Simulation summary

Within DFT (LDA), N-substituted m-phase Hf₀.₅Zr₀.₅O₂ (P21/c) with an anion-site N fraction of 9.38% and a compensating O-vacancy fraction of 4.69% (stress-free, one quasi-random Hf16Zr16O55N6 cell) (remark: not checked against measurements; a more distorted form of the stress-free polar phase is lower) is found to have an energy relative to the polar Pca21 phase of -58.4 meV per formula unit.
Within DFT-PBEsol, antipolar orthorhombic (Pbca) ZrO2 with La on 3.12% of the cation sites, Ga on 3.12% of the cation sites and compensating vacancies on 1.56% of the O sites (stress-free, one quasi-random Zr30LaGaO63 cell) (remark: not checked against measurements) is found to have an energy relative to the polar Pca21 phase of -14.2 meV per formula unit.